Calculated properties

compound & symmetry & system & method & remark & result \\
\hline
Al$_{3}$MoNb$_{12}$ & Pmmm & - & r²SCAN & - & near-Fermi-level density of states (DOS, window half-width ≈ 0.4 eV) 0.944 states/eV per atom \\
Sn$_{3}$Cu$_{4}$Au & Pmm2 & Sn$_\text{Au}^{×}$ defect, vs. pure elements, 32 atoms/cell & AM05 & doubtful: it includes the strain energy of another functional's geometry & defect formation enthalpy ΔH$_{f}$ -0.8 eV \\